RPBE on r²SCAN geometries predicts that W migration by the interstitial mechanism in TaSi2 (P6222) (remark: not checked against measurements) has a migration barrier (in all three dimensions) of 1.16 eV and a solution energy at the highest saddle (against bulk W) of 6.47 eV.